## HfTi4Mn (space group P-1)
HSE06 hybrid DFT results
volume: 17 Å³/atom

## MgTiRhGa (space group F-43m)
WC results
volume: 15 Å³/atom

## LiHg2TlS4 (space group I-42m)
r2SCAN meta-GGA results
volume: 25 Å³/atom

## AuFe2Zn (space group P4/mmm)
optB88-vdW results
volume: 14 Å³/atom